| Formula | Symmetry | System | Method | Remark | Result |
|---|---|---|---|---|---|
| silicon (space group Fd-3m) substitutionally doped with carbon to 7.7×10²⁰ atoms/cm³ (1.56 atomic percent) | - | periodically doped with neutral impurities, r2SCAN cell parameters from before doping, excluding SOC | LAK on r2SCAN geometries | not checked against measurements | host-band free-carrier density normalised to the dopant density 0.00 |
| amorphous In-Ga-Zn-O (In:Ga:Zn = 10:1:1) | - | In atom (bonded to 6 O; 3.62 Å from the defect) at interstitial H (charge -1; as H on metal; nearest metals In at 1.8 Å, In at 2.0 Å, Ga at 3.2 Å, In at 3.3 Å and Zn at 3.5 Å) | HSE06 on r2SCAN geometries | such values missed their lab check, which had only other elements; a learned potential made the glass; usually not the lowest form at this charge | indium-115 quadrupolar coupling C_Q 204 MHz |
| otherwise Cl-covered Si(001)-2×1 | - | reaction C2H4(g) → C2H4* (addition to dangling bonds; one C atom bonds to each site) at the two atoms of one dimer (bare Ge and bare Ge), 2.36 nm² cell | transition-state theory on ωB97M-V//r2SCAN+rVV10 with a CCSD(T) cluster correction | r2SCAN+rVV10 missed its lab check on barriers | log10 of the gas-surface reaction rate in s⁻¹ per free site at a reactant gas pressure of 1 Torr and 600 °C 4.3; log10 of the gas-surface reaction rate in s⁻¹ per free site at a reactant gas pressure of 1 Torr and 800 °C 3.9; log10 of the gas-surface reaction rate in s⁻¹ per free site at a reactant gas pressure of 1 Torr and 1000 °C 3.6; log10 k_ads→TS (k in s⁻¹) at 400 °C 9.6; log10 k_ads→TS (k in s⁻¹) at 600 °C 10.2; log10 k_ads→TS (k in s⁻¹) at 800 °C 10.6 |
| threefold-coordinated Si atom with one dangling bond and three O neighbours, near the interface between SiO2 and Si0.75Ge0.25(110) strained to the Si lattice | - | 4.3 Å into the amorphous SiO2 from interface 2, total charge 0, reaction: Si• + H2 → Si-H + H | r2SCAN+rVV10 | one path at one site in one model; the reactants have a lower arrangement; the same calculation in HSE06 missed its lab check | ΔEIS vs. DB⁰ + H2(g) 0.22 eV |
| O-terminated TiN(111) with 1 ML O on the sites of the next N layer and H on 1/3 of the O atoms | - | reaction O-H* + SiMe3(NMe2) → O-SiMe3* + HNMe2 (SiMe3(NMe2) = (dimethylamino)trimethylsilane), 0.93 nm² supercell | r2SCAN+rVV10 | - | Bader charge of the reacting H atom at the transition state 0.45 e; Bader charge of the reacting Si atom at the transition state 2.95 e; Bader charge of the reacting N atom at the transition state -1.22 e |
| bare (111) face of copper | - | inhibitor layer of benzenethiol (bound by PhSH → C6H5S* + ½ H2), 1.48 nm² supercell | rev-vdW-DF2//r2SCAN+rVV10 | r2SCAN+rVV10 missed its lab check on layers' densities and losses | differential reaction energy per molecule between coverages of 4 and 4.7 nm⁻² -0.91 eV |
| NbSi2(10-10) slab | P6422, No. 181 | outer planes as cut: Nb/Si2/Si/Nb2 at depths of 0.0/0.7/1.3/2.1 Å | rev-vdW-DF2 | not checked against measurements | specific surface energy (at mid-range chemical potentials) 2.66 J/m^2; specific surface energy (Si-poor limit) 2.57 J/m^2; specific surface energy (Si-rich limit) 2.76 J/m^2 |
| aqueous [Au(C2H3N3)(OH)] | - | linear, singlet, ligand bound by 1 ring N, protonated at ring N; ligand, in any protonation state: 1,2,4-triazole | B3LYP-D4/C-PCM with no outer waters | - | bond length r(N-H) at the H bearing the most positive charge 1.021 Å; zero point energy EZP 194.7 kJ/mol; Au coordination number 2 |